First-principles data

DFT (r2SCAN) predicts that PdCu3Zn6 [P21/m] has a heat of formation of -0.19 eV/atom.

r2SCAN+rVV10 gives C10H14N2O5 [No. 1] an atomic volume of 8.4 Å³ per atom.

DFT (r2SCAN) predicts that PtSnO4 [I41md] has an elastic constant C11 of 455 GPa, an elastic constant C12 of 28.6 GPa, an elastic constant C13 of 159 GPa, an elastic constant C33 of 474 GPa, an elastic constant C44 of 102 GPa and an elastic constant C66 of 18.8 GPa.

r2SCAN shifted to the HSE06 gap gives Rb2TeO4 [Ama2] a long-wavelength limit of the optical refractive index n_∞ of 1.61, an ion-clamped dielectric constant of 2.60, a RI at 589 nm of 1.64, a long-wavelength birefringence of 0.006, a Δn at 589 nm of 0.006 and an Abbe coefficient of 38.

DFT (r2SCAN) gives Ba2SrWO6 [No. 148] an O quadrupolar coupling magnitude of 0.453 MHz and an O NQR frequency ν_NQR (highest line) of 0.124 MHz.

r2SCAN+U+rVV10 predicts that KCeVCl6 [No. 163] has an energy above the ground-state hull of 61 meV per atom and a ρ of 2.78 g/cm³.

DFT (r2SCAN) gives Y4AuZn2Al [R-3m] an average interband ε₂ between 800 and 2500 nm of 23.

r2SCAN+rVV10 predicts that CsRbK2I4 [No. 10] has an electron DOS effective mass of 0.34 m_0, a conduction band effective density of states N_c at 300 K of 5e+18 cm^-3, a ΔE to next CB of 0.45 eV, a hole effective mass m_h* of 2.5 m_0, a density of states effective mass of holes of 3.8 m_0 and a hole effective density of states (Nv) at 300 K of 1.9e+20 cm^-3.

DFT (r2SCAN) gives Ba2HoSbO6 [No. 225] a principal component of the electric field gradient at the barium site of 0.00 ×10²¹ V/m², a principal component of the electric field gradient at the holmium site of 0.00 ×10²¹ V/m², a principal component of the electric field gradient at the antimony site of 0.00 ×10²¹ V/m², a principal component of the electric field gradient at the oxygen site of 6.57 ×10²¹ V/m², a η_Q(O) of 0.00 and an O quadrupolar coupling magnitude of 4.07 MHz.

DFT (r2SCAN) gives TiV4Mo [No. 216] an ω_p of 3.08 eV, a square root of the mean-square Fermi velocity of 1.51 ×10⁵ m/s and a figure of merit ρ_0λ of 9.94 ×10⁻¹⁶ Ω m².

DFT (r2SCAN) predicts that ZrPt6Cd [No. 123] has a principal component of the electric field gradient at the zirconium site of -0.96 ×10²¹ V/m², a η_Q(Zr) of 0.00, a Zr quadrupolar coupling magnitude of 4.10 MHz, a Zr NQR frequency ν_NQR (highest line) of 1.23 MHz, a principal component of the electric field gradient at the cadmium site of 2.19 ×10²¹ V/m² and a η_Q(Cd) of 0.00.

DFT (r2SCAN) gives VPd6Al [P4/mmm] an average atomic basin volume of vanadium from Bader analysis of 10.0 Å³, an average atomic basin volume of palladium from Bader analysis of 16.4 Å³ and an average atomic basin volume of aluminum from Bader analysis of 7.5 Å³.

DFT (r2SCAN) gives Sc8C3NS3 [No. 166] an ω_p of 2.58 eV, a square root of the mean-square Fermi velocity of 4.22 ×10⁵ m/s, a figure of merit ρ_0λ of 32.7 ×10⁻¹⁶ Ω m², a lowest Drude plasma frequency of 2.25 eV, a highest plasma frequency ω_p in any direction of 2.73 eV and a ρλ along the most favorable axis of 29.9 ×10⁻¹⁶ Ω m².

DFT (r2SCAN) predicts that LaYPt [No. 129] has an elastic shear modulus of 10.1 GPa, a modulus of elasticity of 28.9 GPa, a Poisson's ratio ν of 0.43, a ρ of 8.37 g/cm³, a bulk modulus of 64.1 GPa and a universal anisotropy of 7.9.

DFT (r2SCAN) predicts that HfNb2Sb [No. 63] has an average interband ε₂ between 800 and 2500 nm of 40.

r2SCAN+rVV10 gives K2BiAlTe4 [I-42m] a principal component of the electric field gradient at the potassium site of -1.36 ×10²¹ V/m², a η_Q(K) of 0.86, a K quadrupolar coupling magnitude of 1.99 MHz, a K NQR frequency ν_NQR (highest line) of 1.11 MHz, a principal component of the electric field gradient at the bismuth site of 3.10 ×10²¹ V/m² and a η_Q(Bi) of 0.00.